DFT results

crystal & system & method & remark & result \\
\hline
pristine Mo(110) & Cl atom (bonded to Si, and to Mo of the surface; one of 3 alike) of intact adsorbed SiCl4, adsorption density 0.89 nm⁻² & RPBE ΔSCF on r2SCAN+rVV10 geometries & not checked against measurements; at best metastable, as a reacted form is lower & core-level Cl 2p3/2 binding-energy shift (relative to Cl bonded to Si in gaseous SiCl4, after adding the adsorbate-free surface's work function) -1.45 eV \\
clean (110) surface of RuAl & Cl atom (in Cl2Si; bonded to Si; one of 2 alike) of reacted Si2Cl6 (split into Cl3Si2 (on Ru) and 3 × Cl (on Al and Ru)), adsorption density 1.00 nm⁻² & RPBE ΔSCF on r2SCAN+rVV10 geometries & not checked against measurements; other products may be lower & core-level Cl 2p3/2 binding-energy shift (relative to Cl bonded to Si in gaseous Si2Cl6, after adding the adsorbate-free surface's work function) -3.00 eV \\
OH/H-terminated Si(100)-(2×1) (one of each per dimer, all OH on the same side of the dimer row) & Cl atom (in AlCl; bonded to Al) of the adsorbed product of the step O-H* + O-AlCl2* → (O)2AlCl* + HCl (earlier: AlCl3 monomer binds at O-H and loses Cl as HCl), adsorption density 0.85 nm⁻² & PBEsol ΔSCF on r2SCAN+rVV10 geometries & not checked against measurements; the product may have lower forms & core-level Cl 2p3/2 binding-energy shift (relative to Cl bonded to Al in gaseous AlCl3) -1.70 eV \\
TMS-functionalized α-cristobalite SiO$_{2}$(101) with 2.4 O-TMS and 2.4 OH per nm² & Cl atom (bonded to C of the surface; accepting an H bond from O) of reacted Cl2 (split into CH3Cl (with CH3 from the slab, with no bond to the surface) and Cl (on Si)), adsorption density 0.61 nm⁻² & PBEsol ΔSCF on r2SCAN+rVV10 geometries & not checked against measurements; one of several forms of this termination; other products may be lower & core-level Cl 2p3/2 binding-energy shift (relative to Cl bonded to Cl in gaseous Cl2) -2.78 eV \\
Ru(0001)-(2×2) with 0.25 ML of O in hcp sites & Cl atom (bonded to B, and to Ru of the surface) of intact adsorbed BCl3, adsorption density 0.99 nm⁻² & RPBE ΔSCF on r2SCAN+rVV10 geometries & not checked against measurements; at best metastable, as a reacted form is lower & core-level Cl 2p3/2 binding-energy shift (relative to Cl bonded to B in gaseous BCl3, after adding the adsorbate-free surface's work function) -2.75 eV \\
a-Si$_{3}$N$_{4}$ with 4.3 NH$_{2}$/nm² and 4.3 NH/nm² & Cl atom (bonded to Ta; accepting an H bond from N; one of 5 alike) of intact adsorbed TaCl5, adsorption density 0.86 nm⁻² & PBEsol ΔSCF on r2SCAN+rVV10 geometries & not checked against measurements; one small patch, and a learned potential made the glass; the surface is metastable, as it has a lower form; a bond of the surface opens & core-level Cl 2p3/2 binding-energy shift (relative to Cl bonded to Ta in gaseous TaCl5, 2.32 Å from its heavy neighbour) -2.97 eV \\
hydroxylated monoclinic HfO2(-111), with 2.3 terminal OH and 2.3 bridging OH per nm² & Cl atom (in Cl5Si2; bonded to Si, and to Hf of the surface; one of 2 alike) of the adsorbed product of the step O-H* + Si2Cl6 → O-Si(SiCl3)Cl2* + HCl (SiCl3 = trichlorosilyl), coverage 0.76 per nm² & r2SCAN ΔSCF on r2SCAN+rVV10 geometries & not checked against measurements; the product may have lower forms & core-level Cl 2p3/2 binding-energy shift (relative to Cl bonded to Si in gaseous Si2Cl6) -2.41 eV; initial-state part of the Cl 2p3/2 shift (relative to Cl bonded to Si in gaseous Si2Cl6) -0.94 eV; final-state (screening) part of the Cl 2p3/2 shift (relative to Cl bonded to Si in gaseous Si2Cl6) -1.47 eV \\
amorphous Al$_{2}$O$_{3}$ with a surface OH density of 7.2 nm⁻² & Cl atom (bonded to Mo; accepting 2 H bonds from O; one of 4 alike) of intact adsorbed MoOCl4, adsorption density 0.90 nm⁻² & PBEsol ΔSCF on r2SCAN+rVV10 geometries & not checked against measurements; one small patch, and a learned potential made the glass; the surface is metastable, as it has a lower form; less sure, as electrons probably drifted into a level that the hole pulls down & core-level Cl 2p3/2 binding-energy shift (relative to Cl bonded to Mo in gaseous MoOCl4) -1.69 eV \\
AlN(0001), with NH2 on three in four of the top Al atoms and NH3 on the rest & Cl atom (bonded to B; accepting 2 H bonds from N; one of 3 alike) of intact adsorbed BCl3, coverage 1.00 per nm² & r2SCAN ΔSCF on r2SCAN+rVV10 geometries & not checked against measurements; the slab has an unscreened polarization field & core-level Cl 2p3/2 binding-energy shift (relative to Cl bonded to B in gaseous BCl3) -3.89 eV; initial-state part of the Cl 2p3/2 shift (relative to Cl bonded to B in gaseous BCl3) -2.54 eV; final-state (screening) part of the Cl 2p3/2 shift (relative to Cl bonded to B in gaseous BCl3) -1.35 eV \\
bare (100)-oriented germanium surface with asymmetric dimers in a primitive (2×2) pattern & Cl atom (bonded to Ge of the surface) of reacted BCl3 (split into BCl2 (on Ge) and Cl (on Ge)), adsorption density 0.78 nm⁻² & PBEsol ΔSCF on r2SCAN+rVV10 geometries & not checked against measurements; other products may be lower & core-level Cl 2p3/2 binding-energy shift (relative to Cl bonded to B in gaseous BCl3) -3.80 eV \\
pristine surface of amorphous InGaZnO$_{4}$ & Cl atom (bonded to In) of intact adsorbed InCl3, adsorption density 0.86 nm⁻² & PBEsol ΔSCF on r2SCAN+rVV10 geometries & not checked against measurements; one small patch, and a learned potential made the glass & core-level Cl 2p3/2 binding-energy shift (relative to Cl bonded to In in gaseous InCl3) -1.81 eV \\
Ir(111)-(2×2) with 0.25 ML of O in fcc sites & Cl atom (in ClGe; bonded to Ge) of reacted GeCl4 (split into ClGe (on Ir) and 3 × Cl (on Ir)), adsorption density 0.98 nm⁻² & r2SCAN ΔSCF on r2SCAN+rVV10 geometries & not checked against measurements; other products may be lower & core-level Cl 2p3/2 binding-energy shift (relative to Cl bonded to Ge in gaseous GeCl4, after adding the adsorbate-free surface's work function) -2.56 eV; initial-state part of the Cl 2p3/2 shift (relative to Cl bonded to Ge in gaseous GeCl4, after adding the adsorbate-free surface's work function) 0.04 eV; final-state (screening) part of the Cl 2p3/2 shift (relative to Cl bonded to Ge in gaseous GeCl4, after adding the adsorbate-free surface's work function) -2.60 eV \\